compound	symmetry	system	functional	result
NbRuNiCu	Pmmm	-	SCAN	density of states N(E) averaged over approximately E_F ± 0.2 eV 0.266 states/eV per atom; Fermi-surface average of v_F 3.724 10⁵ m/s
Hg3MgS2Te2	Pm	(001) in-plane biaxial strain of +0.8%	DFT-PBEsol	V/N 29.3 A^3/atom